Within r2SCAN molecular dynamics, the recoil ejection of SiHO from the surface of 2×1-reconstructed Si0.5Ge0.5(100) with one H on each dimer atom, modified by adding O at 1.6 per nm² (kick along the outward normal to the group SiHO as a whole with ligands that it shared with its neighbours, which has 2 Si-Ge and 1 O-Si bonds to the surface and whose Si lies 1.36 Å below the highest atom, 1.22 nm² cell at 0 K, one trajectory after a recoil of 10.34 eV) is found to have a local moment μ(SiHO) (within atomic spheres, t = 93.61 fs) of 0.34 μ_B and a local moment μ(SiHO) (within atomic spheres, t = 115.81 fs) of 0.44 μ_B.

Within r2SCAN on HSE06 geometries, Ga on a lattice site paired with Au on a lattice site in diamond cubic Si [#227] (charge -1, spin 1/2, about Cs symmetry, nucleus: Si with 4 Si at 2.36 Å, 3.83 Å from the atom with the most spin, mean of 2 alike) (remark: the isotropic part lacks core polarization) is found to have a ²⁹Si isotropic hf coupling (Axx + Ayy + Azz)/3 of -29.5 MHz and an A_dip(²⁹Si) (A∥ = A_iso + 2A_dip) of -4.20 MHz.